Simulation summary

When orthorhombic MgScAlS$_4$ (#74) is calculated with HSE06 hybrid DFT, the calculated band gap is 2.09 eV.